crystal  space group  system  method  remark  result  experiment
HgCa3O  Pm-3m, no. 221  -  DFT (PBEsol)  doubtful  transverse speed of sound in a polycrystal 2.599 km/s; elastic Debye temperature 306.8 K  -
CrBaSe3  Pm-3m, no. 221  in the BaMoSe3 lattice  DFT (PBEsol)  -  net magnetic moment 0.52 μB/atom  -
W2Ca2N5  C2/m, no. 12  -  vdW-DF-cx  -  computed band gap 0.00 eV  -
NbAu3S3Se  R3m, no. 160  -  DFT (r2SCAN)  -  bulk modulus 38 GPa  -
ZrS2I2  P-1, no. 2  under biaxial strain of +1.5% in the (001) plane  SevenNet-0+D3(BJ) (machine-learned potential)  -  energy relative to the unstrained cell 1.913 meV/atom; mean in-plane stress, positive in tension 0.696 GPa  -
Ga4In3PAs6  Cm, no. 8  -  DFT (r2SCAN)  -  hole mass (harmonic mean over directions) 0.094 m_e  -
Cr2CuTe4  Fd-3m, no. 227  up-up-down-down spin configuration  LDA (VWN)  -  net magnetic moment 0.00 μB/atom  Cr2CuTe4 (Fd-3m): saturation moment per atom = 0.71 μB (approximate value)
Al3In4Sb4As3  Imm2, no. 44  -  r2SCAN+SOC  doubtful: it includes the strain energy of another functional's geometry  formation energy -0.31 eV/atom  -